DFT results

Q: What does HSE give for Ba2Al2S5 (C2/c, monoclinic)?
A: The ΔEf is -1.82 eV atom⁻¹.

Q: What does r²SCAN give for ReNi2 (Immm, orthorhombic)?
A: The ΔEf is 0.01 eV atom⁻¹.

Task: estimate the r²SCAN result for LiMgInTe3 (Cc, monoclinic).
Answer: density 4.35 g/cm3, formation energy with respect to competing phases 15 meV per atom and cohesive energy (E_coh) 2.94 eV atom⁻¹

Q: What does r²SCAN give for NiZn2 (C2/m)?
A: The G is 35 GPa and the modulus of elasticity is 96 GPa.